Calculations on Bi3O4Cl (space group C2/c, #15) with HSE06+D3 yield an E_f of -1.25 eV/atom.